First-principles data

Task: estimate the PBEsol (partly with r2SCAN force constants) + T-matrix and Boltzmann transport result for a substitutional Mn impurity at the Hf site (Mn_{Hf}) in monoclinic hafnium(IV) oxide [P2_1/c] (charge -2, 5 unpaired electrons, no free-carrier scattering, 1e20 defects/cm³, averaged over directions) (remark: the same calculation in r2SCAN missed its lab check on dopants that give free carriers; the defect's scattering is probably a little low; leaves out scattering by the defect's spin or reorientation; the host's anharmonic force constants fit less well than usual).
Answer: lattice thermal conductivity at 200 K 17.0 W/(m K), lattice thermal conductivity at 400 K 8.54 W/(m K) and lattice thermal conductivity at 600 K 5.90 W/(m K)

Task: estimate the HSE06 (partly with r2SCAN force constants) + T-matrix and Boltzmann transport result for Zn at an interstitial site (Zn_{i}) in β-gallium sesquioxide (charge +2, no free-carrier scattering, 1e20 defects/cm³, averaged over directions) (remark: the same calculation in r2SCAN missed its lab check on dopants that give free carriers; the defect's scattering is probably a little low).
Answer: lattice thermal conductivity at 200 K 17.2 W/(m K), lattice thermal conductivity at 400 K 9.15 W/(m K) and lattice thermal conductivity at 600 K 6.43 W/(m K)

Q: What does PBEsol (partly with r2SCAN force constants) + T-matrix and Boltzmann transport give for Sr on C's site in C [Fd-3m] (charge +1, 3 unpaired electrons, no free-carrier scattering, 1e20 defects/cm³) (remark: the same calculation in r2SCAN missed its lab check on dopants that give free carriers; leaves out scattering by the defect's spin or reorientation; from a small supercell, whose images affect the defect strongly)?
A: The lattice thermal conductivity at 200 K is 534 W/(m K), the lattice thermal conductivity at 400 K is 381 W/(m K) and the lattice thermal conductivity at 600 K is 349 W/(m K).

Q: What does r2SCAN + T-matrix and Boltzmann transport give for Mo at an interstitial site (Mo_{i}) in zinc blende boron nitride (neutral, 1e20 defects/cm³) (remark: this method missed its lab check)?
A: The lattice thermal conductivity at 200 K is 252 W/(m K), the lattice thermal conductivity at 400 K is 161 W/(m K) and the lattice thermal conductivity at 600 K is 149 W/(m K).

Task: estimate the PBEsol (partly with r2SCAN force constants) + T-matrix and Boltzmann transport result for a substitutional C impurity at the Zn site (C_{Zn}) in ZnTe (zinc telluride) [F-43m] (neutral, 1e20 defects/cm³) (remark: the same calculation in r2SCAN missed its lab check; from a small supercell, whose images affect the defect strongly).
Answer: lattice thermal conductivity at 200 K 14.6 W/(m K), lattice thermal conductivity at 400 K 8.69 W/(m K) and lattice thermal conductivity at 600 K 5.99 W/(m K)

Task: estimate the PBEsol (partly with r2SCAN force constants) + T-matrix and Boltzmann transport result for interstitial C in zinc-blende InP [F-43m] (charge +2, no free-carrier scattering, 1e20 defects/cm³) (remark: the same calculation in r2SCAN missed its lab check on dopants that give free carriers; the defect's scattering is probably a little low; from a small supercell, whose images affect the defect strongly).
Answer: lattice thermal conductivity at 200 K 16.2 W/(m K), lattice thermal conductivity at 400 K 10.1 W/(m K) and lattice thermal conductivity at 600 K 7.32 W/(m K)

Q: What does r2SCAN + T-matrix and Boltzmann transport give for a substitutional Co impurity at the Ga site (Co_{Ga}) in cubic gallium(III) antimonide (charge -1, 3 unpaired electrons, no free-carrier scattering, 1e20 defects/cm³) (remark: this method missed its lab check on dopants that give free carriers; the defect's scattering is probably a little low; leaves out scattering by the defect's spin or reorientation)?
A: The lattice thermal conductivity at 200 K is 43.7 W/(m K), the lattice thermal conductivity at 400 K is 21.8 W/(m K) and the lattice thermal conductivity at 600 K is 13.9 W/(m K).

Task: estimate the PBEsol (partly with r2SCAN force constants) + T-matrix and Boltzmann transport result for La on Be's site in wurtzite BeO [P63mc] (charge +1, no free-carrier scattering, 1e20 defects/cm³, averaged over directions) (remark: the same calculation in r2SCAN missed its lab check on dopants that give free carriers; the defect's scattering is probably a little low).
Answer: lattice thermal conductivity at 200 K 133 W/(m K), lattice thermal conductivity at 400 K 105 W/(m K) and lattice thermal conductivity at 600 K 81.2 W/(m K)

Q: What does HSE06 (partly with r2SCAN force constants) + T-matrix and Boltzmann transport give for a substitutional Fe impurity at the Sn site (Fe_{Sn}) in rutile tin(IV) oxide [P4_2/mnm] (charge -1, 5 unpaired electrons, no free-carrier scattering, 1e20 defects/cm³, averaged over directions) (remark: the same calculation in r2SCAN missed its lab check on dopants that give free carriers; the defect's scattering is probably a little low; leaves out scattering by the defect's spin or reorientation)?
A: The lattice thermal conductivity at 200 K is 71.2 W/(m K), the lattice thermal conductivity at 400 K is 31.6 W/(m K) and the lattice thermal conductivity at 600 K is 20.2 W/(m K).

Q: What does HSE06 (partly with r2SCAN force constants) + T-matrix and Boltzmann transport give for Fe on Al's site in zinc-blende AlP [F-43m] (neutral, 5 unpaired electrons, 1e20 defects/cm³) (remark: the same calculation in r2SCAN missed its lab check; leaves out scattering by the defect's spin or reorientation)?
A: The lattice thermal conductivity at 200 K is 93.8 W/(m K), the lattice thermal conductivity at 400 K is 48.9 W/(m K) and the lattice thermal conductivity at 600 K is 33.4 W/(m K).

Task: estimate the r2SCAN + T-matrix and Boltzmann transport result for Mo at an interstitial site (Mo_{i}) in c-boron monoarsenide (neutral, 1e20 defects/cm³) (remark: this method missed its lab check).
Answer: lattice thermal conductivity at 200 K 118 W/(m K), lattice thermal conductivity at 400 K 72.3 W/(m K) and lattice thermal conductivity at 600 K 57.4 W/(m K)

Q: What does PBEsol (partly with r2SCAN force constants) + T-matrix and Boltzmann transport give for Cu at an interstitial site (Cu_{i}) in α-aluminum(III) oxide (charge +2, 1 unpaired electron, no free-carrier scattering, 1e20 defects/cm³, averaged over directions) (remark: the same calculation in r2SCAN missed its lab check on dopants that give free carriers; the defect's scattering is probably a little low; leaves out scattering by the defect's spin or reorientation; sensitive to a small gap between the defect's levels)?
A: The lattice thermal conductivity at 200 K is 39.6 W/(m K), the lattice thermal conductivity at 400 K is 19.2 W/(m K) and the lattice thermal conductivity at 600 K is 13.4 W/(m K).